First-principles data

monoclinic hafnia (P2_1/c), calcium–sulfur defect pair (Ca_Hf–S_O), charge -1, spin 1/2, on the O site with 3 Hf at a mean 2.08 Å, about C1 symmetry, nucleus: Hf with 6 O at 2.03 to 2.20 Å and 1 S at 2.47 Å, 2.47 Å from the atom with the most spin / HSE06 (remark: this charge is never the stable one; the isotropic part lacks core polarization) / principal ¹⁷⁷Hf hyperfine value (smallest in size): -12.5 MHz / principal ¹⁷⁷Hf hyperfine value (middle in size): -13.3 MHz / principal ¹⁷⁷Hf hyperfine value (largest in size): -15.1 MHz